{"formula": "Li2Al2SeTe3", "sg": "C2", "xc": "PBEsol", "bulk modulus [GPa]": 32}